DFT results

crystal; case; functional; remark; result
the reaction Ta(CH3)2NCl2* → Ta(CH3)NCl2* + CH3* on N-terminated ε-TaN(10-11); -; harmonic transition-state theory on rev-vdW-DF2; this method missed its lab check on barriers; "log10 of the forward rate constant in s⁻¹ at 200 °C 9.6; log10 of the forward rate constant in s⁻¹ at 300 °C 10.2; log10 of the forward rate constant in s⁻¹ at 400 °C 10.7; common logarithm of the rate constant of the back reaction in s⁻¹ per site, at 300 °C and unit coverages 0.0"
the reaction cyclo[C(C(C)(CH3))CHCHC(CH)CHCH]* + O* → cyclo[C(C(C)(CH3))CHCHC(C)CHCH]* + OH* on Ru(10-11); -; harmonic transition-state theory on r²SCAN+rVV10//rev-vdW-DF2; the same calculation in rev-vdW-DF2 missed its lab check on barriers; "base-10 logarithm of the per-site forward rate constant in s⁻¹ at 200 °C and unit coverages 0.3; base-10 logarithm of the per-site forward rate constant in s⁻¹ at 300 °C and unit coverages 2.5; base-10 logarithm of the per-site forward rate constant in s⁻¹ at 400 °C and unit coverages 4.1; common logarithm of the rate constant of the back reaction in s⁻¹ per site, at 300 °C and unit coverages 4.8"
reaction HBr* → Br* + H* on Si-terminated TiSi(210) (axes b < c < a); -; harmonic transition-state theory on r²SCAN+rVV10//rev-vdW-DF2; "the same calculation in rev-vdW-DF2 missed its lab check on barriers; the saddle is mainly another motion than the bond's breaking"; "log10 of the forward rate constant in s⁻¹ at 200 °C 12.8; log10 of the forward rate constant in s⁻¹ at 300 °C 12.8; log10 of the forward rate constant in s⁻¹ at 400 °C 12.9; common logarithm of the rate constant of the back reaction in s⁻¹ per site, at 300 °C and unit coverages 1.9; reactive sticking coefficient at 300 °C (log10) 0.0"
loss of one H atom from adsorbed CHCHCHCCHCHC to the Rh(211) surface, leaving CCHCHCCHCHC* and H*; -; harmonic transition-state theory on rev-vdW-DF2; this method missed its lab check on barriers; "log10 of the forward rate constant in s⁻¹ at 200 °C 12.7; log10 of the forward rate constant in s⁻¹ at 300 °C 12.8; log10 of the forward rate constant in s⁻¹ at 400 °C 12.9; common logarithm of the rate constant of the back reaction in s⁻¹ per site, at 300 °C and unit coverages 7.2"
the reaction SiCl2OC(CH3)(CHC(CH3)(O))* → acac* + SiCl2* on Ni/Si-terminated NiSi(111); acac: acetylacetonate; harmonic transition-state theory on optB88-vdW//rev-vdW-DF2; "the same calculation in rev-vdW-DF2 missed its lab check on barriers; the surface itself rearranges"; "log10 of the forward rate constant in s⁻¹ at 200 °C 3.0; log10 of the forward rate constant in s⁻¹ at 300 °C 5.0; log10 of the forward rate constant in s⁻¹ at 400 °C 6.4"
the reaction Me-amd* → CH3CNCH3* + CH3N* on Al-terminated θ-CuAl2(001); Me-amd: N,N'-dimethylacetamidinate; harmonic transition-state theory on optB88-vdW//rev-vdW-DF2; the same calculation in rev-vdW-DF2 missed its lab check on barriers; "log10 of the forward rate constant in s⁻¹ at 200 °C 9.5; log10 of the forward rate constant in s⁻¹ at 300 °C 10.1; log10 of the forward rate constant in s⁻¹ at 400 °C 10.4; common logarithm of the rate constant of the back reaction in s⁻¹ per site, at 300 °C and unit coverages 3.1"
MoO(OH)(ads) → MoO2(ads) + H(ads) on Si-terminated tetragonal MoSi2(112); -; harmonic transition-state theory on optB88-vdW//rev-vdW-DF2; the same calculation in rev-vdW-DF2 missed its lab check on barriers; "log10 of the forward rate constant in s⁻¹ at 200 °C 4.2; log10 of the forward rate constant in s⁻¹ at 300 °C 5.6; log10 of the forward rate constant in s⁻¹ at 400 °C 6.6; common logarithm of the rate constant of the back reaction in s⁻¹ per site, at 300 °C and unit coverages -0.5"
dissociation of adsorbed SiH2CH3 into adsorbed CH3 and SiH2 on the Si-terminated TaSi2(10-12) surface; -; harmonic transition-state theory on r²SCAN+rVV10//rev-vdW-DF2; the same calculation in rev-vdW-DF2 missed its lab check on barriers; "log10 of the forward rate constant in s⁻¹ at 200 °C 1.6; log10 of the forward rate constant in s⁻¹ at 300 °C 3.7; log10 of the forward rate constant in s⁻¹ at 400 °C 5.1; common logarithm of the rate constant of the back reaction in s⁻¹ per site, at 300 °C and unit coverages 3.1"
CHOH_ads → COH_ads + H_ads step on the Ru/Si-terminated surface of CsCl-type RuSi(110); -; harmonic transition-state theory on rev-vdW-DF2; this method missed its lab check on barriers; "log10 of the forward rate constant in s⁻¹ at 200 °C 7.0; log10 of the forward rate constant in s⁻¹ at 300 °C 7.9; log10 of the forward rate constant in s⁻¹ at 400 °C 8.7; common logarithm of the rate constant of the back reaction in s⁻¹ per site, at 300 °C and unit coverages 8.1"
reaction Mo(CH2CHCH2)Cp(CO)2* → Mo(CH2CHCH2)Cp(CO)* + CO* on Mo(110) precovered with 1.1 (Cp) per nm²; lateral cell area: 1.75 nm²; harmonic transition-state theory on r²SCAN+rVV10//rev-vdW-DF2; "the same calculation in rev-vdW-DF2 missed its lab check on clean surfaces' barriers; it may split as it lands; may be too fast, as any rise to the separated fragments isn't counted"; "log10 of the forward rate constant in s⁻¹ at 200 °C 9.8; log10 of the forward rate constant in s⁻¹ at 300 °C 10.3; log10 of the forward rate constant in s⁻¹ at 400 °C 10.6"
surface step CH3OH* + F* → CH3O* + HF* on an Ir(111) slab carrying 11.6 preadsorbed F atoms per nm²; lateral cell area: 1.03 nm²; harmonic transition-state theory on r²SCAN+rVV10//rev-vdW-DF2; "the same calculation in rev-vdW-DF2 missed its lab check on clean surfaces' barriers; only an estimate, as no saddle converged; may be too fast, as any rise to the separated fragments isn't counted"; "base-10 logarithm of the per-site forward rate constant in s⁻¹ at 200 °C and unit coverages 9.0; base-10 logarithm of the per-site forward rate constant in s⁻¹ at 300 °C and unit coverages 9.8; base-10 logarithm of the per-site forward rate constant in s⁻¹ at 400 °C and unit coverages 10.3"
acac ligand loss from Al(N(CH3)2)2(acac)* to give Al(N(CH3)2)2* and acac* on the Al/Co termination of CoAl(110); acac: acetylacetonate; harmonic transition-state theory on r²SCAN+rVV10//rev-vdW-DF2; "the same calculation in rev-vdW-DF2 missed its lab check on barriers; the slab's lower magnetic state isn't used"; "log10 of the forward rate constant in s⁻¹ at 200 °C 6.1; log10 of the forward rate constant in s⁻¹ at 300 °C 7.5; log10 of the forward rate constant in s⁻¹ at 400 °C 8.6; common logarithm of the rate constant of the back reaction in s⁻¹ per site, at 300 °C and unit coverages 10.9; reactive sticking coefficient at 300 °C (log10) 0.0"
*SiF2I → *SiF2 + *I on C54-TiSi2(111) (Si-terminated); -; harmonic transition-state theory on r²SCAN+rVV10//rev-vdW-DF2; the same calculation in rev-vdW-DF2 missed its lab check on barriers; "log10 of the forward rate constant in s⁻¹ at 200 °C 11.4; log10 of the forward rate constant in s⁻¹ at 300 °C 11.6; log10 of the forward rate constant in s⁻¹ at 400 °C 11.7; common logarithm of the rate constant of the back reaction in s⁻¹ per site, at 300 °C and unit coverages 10.4"
elementary step PO(ads) → O(ads) + P(ads) on the Si-terminated (011) surface of MnP-type RhSi (axes b < a < c); -; harmonic transition-state theory on RPBE//rev-vdW-DF2; -; "log10 of the forward rate constant in s⁻¹ at 200 °C 3.1; log10 of the forward rate constant in s⁻¹ at 300 °C 4.9; log10 of the forward rate constant in s⁻¹ at 400 °C 6.2; common logarithm of the rate constant of the back reaction in s⁻¹ per site, at 300 °C and unit coverages 10.4"
CH3CH2CH2(a) → CH3CHCH2(a) + H(a) on TiN(100)-N/Ti; -; harmonic transition-state theory on optB88-vdW//rev-vdW-DF2; the same calculation in rev-vdW-DF2 missed its lab check on barriers; "log10 of the forward rate constant in s⁻¹ at 200 °C 2.9; log10 of the forward rate constant in s⁻¹ at 300 °C 4.7; log10 of the forward rate constant in s⁻¹ at 400 °C 6.0; common logarithm of the rate constant of the back reaction in s⁻¹ per site, at 300 °C and unit coverages 9.0"
CH3C(CH3)NH(a) → CH3C(CH3)N(a) + H(a) on the Al-terminated (110) face of Al3Ta; -; harmonic transition-state theory on rev-vdW-DF2; "this method missed its lab check on barriers; a structure isn't fully relaxed; the program warned about an electronic state"; "log10 of the forward rate constant in s⁻¹ at 200 °C 2.7; log10 of the forward rate constant in s⁻¹ at 300 °C 4.5; log10 of the forward rate constant in s⁻¹ at 400 °C 5.7; reactive sticking coefficient at 300 °C (log10) -1.8"
reaction SiH3N(CH3)2* → N(CH3)2* + SiH3* on Si-terminated IrSi(011) (axes b < a < c) precovered with 3.8 PF3 per nm²; lateral cell area: 1.57 nm²; harmonic transition-state theory on rev-vdW-DF2; "this method missed its lab check on clean surfaces' barriers; only an estimate, as no saddle converged; may be too fast, as any rise to the separated fragments isn't counted"; "log10 of the forward rate constant in s⁻¹ at 200 °C -2.0; log10 of the forward rate constant in s⁻¹ at 300 °C 0.6; log10 of the forward rate constant in s⁻¹ at 400 °C 2.5; log10 of the reactive sticking probability at 300 °C, assuming no blocking by the layer -12.8"
the reaction AlH3(N(CH3)3)* → AlH2(N(CH3)3)* + H* on Al/Ni-terminated NiAl(110) precovered with 8.5 CO per nm²; 0.94 nm² cell; harmonic transition-state theory on r²SCAN+rVV10//rev-vdW-DF2; "the same calculation in rev-vdW-DF2 missed its lab check on clean surfaces' barriers; the saddle has no imaginary mode on a rigid slab; the layer rearranges into a higher form than its reference, and a lower one may exist; may be too fast, as any rise to the separated fragments isn't counted"; "log10 of the forward rate constant in s⁻¹ at 200 °C 9.3; log10 of the forward rate constant in s⁻¹ at 300 °C 9.8; log10 of the forward rate constant in s⁻¹ at 400 °C 10.1; log10 of the reactive sticking probability at 300 °C, assuming no blocking by the layer -0.7"
the reaction cyclo[C(CH2)CCHCHCH]* → cyclo[C(CH)CCHCHCH]* + H* on Al/Sc-terminated Al3Sc(111); -; harmonic transition-state theory on r²SCAN+rVV10//rev-vdW-DF2; the same calculation in rev-vdW-DF2 missed its lab check on barriers; "log10 of the forward rate constant in s⁻¹ at 200 °C 3.1; log10 of the forward rate constant in s⁻¹ at 300 °C 4.9; log10 of the forward rate constant in s⁻¹ at 400 °C 6.2; common logarithm of the rate constant of the back reaction in s⁻¹ per site, at 300 °C and unit coverages 3.5"
decomposition of NH2N* to NH2* + N* on the Mo/N-terminated (001) surface of β-Mo2N; -; harmonic transition-state theory on rev-vdW-DF2; this method missed its lab check on barriers; "log10 of the forward rate constant in s⁻¹ at 200 °C 11.4; log10 of the forward rate constant in s⁻¹ at 300 °C 11.8; log10 of the forward rate constant in s⁻¹ at 400 °C 12.0; common logarithm of the rate constant of the back reaction in s⁻¹ per site, at 300 °C and unit coverages -4.7"
the reaction CH3OH* → CH2OH* + H* on Al-terminated γ-TiAl(110); -; harmonic transition-state theory on RPBE//rev-vdW-DF2; -; "log10 of the forward rate constant in s⁻¹ at 200 °C -5.6; log10 of the forward rate constant in s⁻¹ at 300 °C -2.6; log10 of the forward rate constant in s⁻¹ at 400 °C -0.5; common logarithm of the rate constant of the back reaction in s⁻¹ per site, at 300 °C and unit coverages -0.4; reactive sticking coefficient at 300 °C (log10) -16.4"
loss of one H atom from adsorbed CH3N(CH3)CHC(CH2)O to the Cu(111) surface, leaving CH3N(CH2)CHC(CH2)O* and H*; -; harmonic transition-state theory on r²SCAN+rVV10//rev-vdW-DF2; the same calculation in rev-vdW-DF2 missed its lab check on barriers; "log10 of the forward rate constant in s⁻¹ at 200 °C 6.5; log10 of the forward rate constant in s⁻¹ at 300 °C 7.6; log10 of the forward rate constant in s⁻¹ at 400 °C 8.4; common logarithm of the rate constant of the back reaction in s⁻¹ per site, at 300 °C and unit coverages 9.8"
reaction Si2H6* → 2 SiH3* on Si-terminated ZrSi2(021) (axes c < a < b); -; harmonic transition-state theory on RPBE//rev-vdW-DF2; "a pose with a barely broken bond is lower; DFT didn't follow the whole path; the reactant is unbound in this method, so this means little"; "log10 of the forward rate constant in s⁻¹ at 200 °C 12.5; log10 of the forward rate constant in s⁻¹ at 300 °C 12.5; log10 of the forward rate constant in s⁻¹ at 400 °C 12.5"
loss of one Cl atom from adsorbed CoCl2 to the Co(0001) surface, leaving CoCl* and Cl*; -; harmonic transition-state theory on r²SCAN+rVV10//rev-vdW-DF2; "the same calculation in rev-vdW-DF2 missed its lab check on barriers; it probably has a faster way to split"; "log10 of the forward rate constant in s⁻¹ at 200 °C 11.5; log10 of the forward rate constant in s⁻¹ at 300 °C 11.7; log10 of the forward rate constant in s⁻¹ at 400 °C 11.8; common logarithm of the rate constant of the back reaction in s⁻¹ per site, at 300 °C and unit coverages 10.0; reactive sticking coefficient at 300 °C (log10) 0.0"
reaction Ni(NO)* → Ni* + NO* on Ni-terminated δ-Ni2Si(100) (axes b < a < c); -; harmonic transition-state theory on RPBE//rev-vdW-DF2; an earlier saddle may be higher; "log10 of the forward rate constant in s⁻¹ at 200 °C 6.5; log10 of the forward rate constant in s⁻¹ at 300 °C 7.5; log10 of the forward rate constant in s⁻¹ at 400 °C 8.1; common logarithm of the rate constant of the back reaction in s⁻¹ per site, at 300 °C and unit coverages 8.3"
reaction Ir(CH3C(O)CHC(CH2)O)(acac)2* → Ir(acac)2* + CH3C(O)CHC(CH2)O* on Al/Ir-terminated IrAl(110); acac: acetylacetonate; harmonic transition-state theory on rev-vdW-DF2; "this method missed its lab check on barriers; the barrier may be far too high, as the path may not begin at the reactant's lowest pose; only an estimate, as no saddle converged"; "log10 of the forward rate constant in s⁻¹ at 200 °C 10.7; log10 of the forward rate constant in s⁻¹ at 300 °C 11.8; log10 of the forward rate constant in s⁻¹ at 400 °C 12.5; common logarithm of the rate constant of the back reaction in s⁻¹ per site, at 300 °C and unit coverages 1.7"
NH2(a) → NH(a) + H(a) on RhAl(110)-Al/Rh; -; harmonic transition-state theory on RPBE//rev-vdW-DF2; -; "log10 of the forward rate constant in s⁻¹ at 200 °C 3.8; log10 of the forward rate constant in s⁻¹ at 300 °C 5.5; log10 of the forward rate constant in s⁻¹ at 400 °C 6.6; common logarithm of the rate constant of the back reaction in s⁻¹ per site, at 300 °C and unit coverages 3.0"
the reaction Co(CO)* → Co* + CO* on Si-terminated CoSi2(111) precovered with 2.7 Co per nm²; 1.12 nm² cell; harmonic transition-state theory on r²SCAN+rVV10//rev-vdW-DF2; "the same calculation in rev-vdW-DF2 missed its lab check on clean surfaces' barriers; may include the slab's own magnetism; only an estimate, as no saddle converged"; "log10 of the forward rate constant in s⁻¹ at 200 °C -0.2; log10 of the forward rate constant in s⁻¹ at 300 °C 2.0; log10 of the forward rate constant in s⁻¹ at 400 °C 3.5"
the reaction cyclo[C(CH2CH3)(SiCl)CHCHCHCH]* → cyclo[C(CH2CH3)(Si)CHCHCHCH]* + Cl* on Si-terminated NiSi2(111); -; harmonic transition-state theory on rev-vdW-DF2; this method missed its lab check on barriers; "log10 of the forward rate constant in s⁻¹ at 200 °C 4.1; log10 of the forward rate constant in s⁻¹ at 300 °C 5.9; log10 of the forward rate constant in s⁻¹ at 400 °C 7.1; common logarithm of the rate constant of the back reaction in s⁻¹ per site, at 300 °C and unit coverages 5.0"